| Compound | Space group | System | Functional | Remark | Result | observed |
|---|---|---|---|---|---|---|
| monoclinic ZrO2 | - | (010) facet, film thickness 5.2 Å | HSE06@PBE | - | ionization potential (IP) 5.04 eV | - |
| InGaSSe | R3m | sheet, 1 layer | PBE0@PBE | - | theoretical band-gap energy 3.38 eV | - |
| Pt3Se5S | R3, no. 146 | - | PET-MAD-S 1.6 (machine-learned potential) | doubtful: it includes the strain energy of another functional's geometry | E_form -0.43 eV atom⁻¹ | - |
| NaIn2 | P6/mmm, no. 191 | - | r2SCAN meta-GGA | - | DOS near E_F (about ±0.4 eV) 0.374 states/eV per atom | - |
| Mg2SnZn3S3Se3 | P31m, no. 157 | (10-10) facet, film thickness 6.0 Å | DFT (PBE) | - | surface energy σ 0.29 J/m² | - |
| HgCd2S2Se | P3m1, no. 156 | (11-20) facet, film thickness 8.4 Å | rSCAN | doubtful: it includes the strain energy of another functional's geometry | surface energy σ 0.33 J/m² | - |
| delafossite LaCuO2 | - | (11-20) facet, film thickness 5.7 Å | DFT (PBEsol) | - | CBM depth below vacuum 1.56 eV | - |
| Sc2AlAs3 | Immm, no. 71 | (001) facet, film thickness 17.2 Å | DFT (PBE) | - | ⟨d_NN⟩ 2.647 Å; extent of the slab's atomic coordinates along the surface normal 15.61 Å; shortest interatomic distance 2.573 Å | - |
| In4GaP5 | R3m | - | r2SCAN+D3(BJ)-ATM | - | volume per atom 24.4 Å^3/atom | - |
| Ge2SbGaTe5 | P3m1, no. 156 | - | rev-vdW-DF2 | - | DOS near E_F (about ±0.4 eV) 0.350 states/eV per atom | - |
| 2H-SiC | - | Al_Si, -0.75% (0001) epitaxial strain, dopant fraction 1/18 | DFT (PBEsol) | - | theoretical maximum bandgap in the neighbourhood of the Fermi energy 1.976 eV; theoretical energy gap between occupied and unoccupied states 0.000 eV | undoped SiC (2H, P63mc): band gap 3.3 eV (298 K, indirect, approximate) |
| β-InCl | Cmcm, no. 63 | F_i^×, 24-atom supercell, Cl-rich conditions | PET-MAD-S 1.6 (machine-learned potential) | - | E_f -3.05 eV | - |